DFT results

crystal  space group  system  theory  share of the heat-carrying phonons' scattering that is by four-phonon collisions at 300 K by the Boltzmann equation in r2SCAN, with one element's mass changed [%]  free path beyond which half of the heat is carried at 300 K by the Boltzmann equation in r2SCAN, with one element's mass changed [nm]  lattice thermal conductivity along a at 300 K by the Boltzmann equation in r2SCAN, with one element's mass changed [W/(m K)]  lattice thermal conductivity along b at 300 K by the Boltzmann equation in r2SCAN, with one element's mass changed [W/(m K)]  lattice thermal conductivity along c at 300 K by the Boltzmann equation in r2SCAN, with one element's mass changed [W/(m K)]
Cs28HgZn7P14  R-3, No. 148  temperature: 300, mass of: Hg, mass: 20.0  Boltzmann equation in r2SCAN, with Hg's mass set to 20  12.3  22.1  0.39  0.39  0.38